First-principles data

perovskite CaTiO3 with 7 Sn for Ti in 8 formula units, one quasi-random cell, stress-free
functional: r2SCAN+rVV10
remark: not checked against measurements
energy relative to 0.125 perovskite CaTiO3 + 0.875 perovskite CaSnO3: 20.9 meV per formula unit